{"formula": "hexagonal CsScO₂", "sg": "No. 194", "xc": "DFT (r2SCAN)", "bulk modulus K [GPa]": 103}
{"formula": "cubic Hf₃TiC₃N", "sg": "No. 221", "xc": "anisotropic Eliashberg theory in PBEsol", "anisotropic Eliashberg Tc [K]": 0.3}
{"formula": "orthorhombic Ba(OH)F", "sg": "No. 31", "xc": "DFT (r2SCAN)", "static dielectric constant ε0": 9.7}
{"formula": "rhombohedral KYSe₂", "sg": "No. 166", "xc": "evGW0 from r²SCAN", "evGW0 direct band gap [eV]": 4.66}